crystal; space group; functional; min. optical phonon freq. at Γ (imag. as negative) [cm⁻¹]
AgCu4PdSn2; Pmm2, orthorhombic; PET-OMat-S (machine-learned potential); 77.93
HfZrSnSe6; P312, trigonal; rev-vdW-DF2; 38.15
Pt2Al3; P-3m1, trigonal; MEAM (force field); 141.2
Ir6Al5Si; Cmmm, orthorhombic; r²SCAN; 74.93